Computed values

Within r²SCAN, strontium dysprosium bismuth oxide (Sr2DyBiO6) (space group No. 148) is found to have a splitting of the top two valence bands of 0.04 eV.